Calculated properties

Within r²SCAN on a learned potential's geometries, an extra O atom in amorphous Ti47N33O20 (mean over cells) (remark: a learned potential made the glass; too high, as those sites weren't relaxed in DFT) is found to have a median energy of its other sites above the most stable of 2.89 eV.

Within rev-vdW-DF2, the reaction Zr(cyclo[CCHCHCHCH])CpCl2* → ZrCpCl2* + cyclo[CCHCHCHCH]* on Al-terminated D023-ZrAl3(110) is found to have a length of the breaking Zr-C bond in the transition state of 3.47 angstrom, a ν‡ (magnitude of the imaginary frequency, fixed slab) of 64 cm^-1, a net Bader charge of the adsorbate at the transition state of -1.79 e and a ZPE(TS) − ZPE(reactant state) of -0.02 eV.

Within HISS, Se on O's site in monoclinic ZrO2 [P21/c] (on the O site with 3 Zr neighbours at a mean 2.09 Å, net spin 0 μB at charge 0 and 1 μB at charge -1) (remark: such values missed their lab check) is found to have an E_abs for electron photoemission to the conduction band from q = -1 (vertical) of 1.30 eV.

the reaction in which HCl cleaves the Ti–N bond of Ti(OH)₃-NHTi(OH)₃, a model fragment of an oxidised titanium nitride surface, in an aqueous medium (microsolvated by 3 additional H2O, c(preassociated etchant) = 1 mol/L, entering ligand first adds to the metal center) was studied in ωB97M-V/SMD//B3LYP-D4 (remark: this method missed its lab check; includes the metal's uptake of water; the metal may hold too few waters; forms with a further bridge, which can be much lower, were left out), where its electronic energy of the reactant complex relative to the isolated reactants equals -142.1 kJ mol⁻¹ and its electronic energy of the intermediate (bond intact, new non-water ligand on the metal) relative to separated reactants equals -138.4 kJ mol⁻¹.

The ligand transfer F* + Si(CH3)4 → CH3* + SiF(CH3)3, which hands CH3 to a top Ga atom (originally bonded to 5 F) on amorphous form of GaF₃ (1.39 nm² slab cell) was studied in HSE06-D3(BJ)//r²SCAN+rVV10 (remark: not checked against measurements; one site of one small amorphous model; the product has a lower form), where its reaction energy ΔE = E(separated products) − E(separated reactants) equals 0.37 eV and its E_des(product) equals 1.25 eV.

An O atom (bonded to 2 In and 1 Ga; 3.08 Å from the defect) at an O vacancy holding one H (charge +1; as H on metal; the missing O was bonded to 1 In, 1 Ga and 1 Zn; nearest metals Ga at 1.7 Å, In at 2.0 Å, Zn at 3.2 Å, Ga at 3.2 Å and In at 3.7 Å) in amorphous multicomponent oxide with In, Ga and Zn cations in a mole ratio of 3:2:1 was studied in HSE06 on r²SCAN geometries (remark: such values missed their lab check; a learned potential made the glass; includes a lasting rearrangement of the glass), where its C_Q(¹⁷O) equals 3.73 MHz.

Within r²SCAN-D4//ωB97X-D3(BJ), the gas-phase dissociative electron attachment e⁻ + TeMePh → TeMe⁻ + Ph (remark: not checked against measurements) is found to have a 0 K thermochemical threshold energy of 0.88 eV.

atomic H adsorbate on Si-terminated PtSi(011), indexed with b < a < c, with a preadsorbed Si density of 10.1 per nm² (slab cell with a surface area of 1.58 nm²) was studied in rev-vdW-DF2 (remark: this method missed its lab check on clean surfaces), where its formation energy w.r.t. H₂ gas equals -0.47 eV and its change in adsorbate binding energy from the clean surface (positive = weakened, negative = strengthened) equals 0.18 eV.